DFT results

At the r²SCAN level, RuSi₆₄ (P4̄3m, no. 215) shows a largest atomic moment of 0.92 μB, a magnetisation of 0.00 T and a lead of parallel spins over the best other order of -11 meV per magnetic atom.
At the HSE06 level, CsYAl2Sb2Te2 (P-3m1) shows a computed least direct gap of 1.59 eV and a computed band gap with spin-orbit coupling of 0.98 eV.
At the HSE06+D3 level, BaCsSb (P4/nmm, no. 129) shows a net moment of 0.00 μB per atom.
At the HSE06, as a correction to r2SCAN level, the (011) surface of NaYP2S6 (P-1) shows an electron affinity by HSE06 of 2.89 eV and an ionisation energy by HSE06 at the most stable face of 6.46 eV.